Simulation summary

gaseous CH2FCHF2⁺, doublet, cation of: 1,1,2-trifluoroethane by ωB97X-D3(BJ) => Hirshfeld partial charge on each fluorine atom 0.05 e, q<sub>Hirshfeld</sub>(CH<sub>2</sub> group) 0.43 e, q<sub>Hirshfeld</sub>(CH group) 0.42 e, lowest spin population on an individual fluorine atom from Hirshfeld analysis 0.10, highest fluorine atomic spin population (Hirshfeld) 0.13, Hirshfeld N<sub>α</sub> − N<sub>β</sub> for the CH<sub>2</sub> group 0.36
gaseous C2F2⁺, doublet, cation of: difluoroacetylene by ωB97X-D3(BJ) => Hirshfeld partial charge on each fluorine atom 0.18 e, Hirshfeld partial charge on each carbon atom 0.32 e, Hirshfeld N<sub>α</sub> − N<sub>β</sub> for each F atom 0.12, Hirshfeld N<sub>α</sub> − N<sub>β</sub> for each C atom 0.38